First-principles data

[rSCAN] Sn3Ge5Si4 (P3m1), Al dopant on a Sn site (next to 3 Ge and 1 Si), 11.1% Al-doped: theoretical energy of the lowest unoccupied state relative to the highest occupied state = 0.000 eV
[HSE03] ordered W0.5Mo0.5O3 (P4mm), Ta dopant on a W site, 1/4 substitution: theoretical energy of the lowest unoccupied state relative to the highest occupied state = 0.000 eV, net spin magnetic moment per cell = 0.997 Bohr magnetons, largest local spin magnetic moment μ_spin = 0.101 Bohr magnetons
[HSEsol] AlGa2As2Sb (P3m1), Mg dopant on a Ga site (next to 1 As and 3 Sb), 1/8 substitution: theoretical energy of the lowest unoccupied state relative to the highest occupied state = 0.000 eV
[DFT (PBE)] InAs (Imm2), neutral In vacancy, 32-atom supercell at +2.25% (110) epitaxial strain: theoretical energy of the lowest unoccupied state relative to the highest occupied state = 0.000 eV